* Ni3PdSc4 (R-3m, #166), (10-10)-oriented surface, 5.2 Å thin film: HSEsol calculated band gap 0.00 eV
* ordered MgS0.8Se0.2 (I4/mmm, #139): DFT-PBEsol calculated smallest direct gap 2.632 eV
* Ca2MgO3 (Immm), (100) surface, 9.7 Å film: r2SCAN+D3(BJ) electron affinity 1.41 eV
* Ta4SrO11 (P6322, #182), Ge incorporated on the O sublattice (site 3 of 3), sublattice concentration 1/22: r2SCAN+D3(BJ)-ATM substitution energy 8.21 eV